Simulation summary

crystal & space group & system & functional & remark & heat of solution at saturation [eV] & change of volume [Å³ per solute atom] \\
\hline
monoclinic NiPt3Si4 & P2_1/m, #11 & Sb at infinite dilution & r2SCAN meta-GGA & it replaces Si & 1.21 & 9.7 \\
L12 Pt3Ag & Pm-3m, #221 & Sn at infinite dilution & r2SCAN meta-GGA & it replaces Ag & 0.03 & 2.6 \\